Simulation summary

compound & space group & theory & result \\
\hline
CsRbGeBr4 & I4mm & PBEsol & harmonic mean of the directional hole effective masses 0.140 m_0; GH 7.84 GPa; modulus of elasticity (Hill average) 20.56 GPa; single-crystal elastic constant C11 42.56 GPa; single-crystal elastic constant C12 5.68 GPa \\
CaLaAgCu & F-43m & r2SCAN & average volume per atom 24.8 Å3/atom \\
Hf3ZrN & Pm-3m & BEEF-vdW & average volume per atom 18.4 Å3/atom \\
Ag3VSe4 & P-43m & r2SCAN & computed electronic band gap 0.75 eV \\